First-principles data

1. double perovskite Sr2InTaO6, Ni_Ta, at the defect's most favorable μ limit: r2SCAN with HSE06 band edges formation energy with Fermi level at valence band top (charge -4) 15.43 eV
2. columbite magnesium metaniobate(010) surface, outermost layer 6 O, subsurface Mg, from the bulk band edges: HSE06 ionization potential 8.54 eV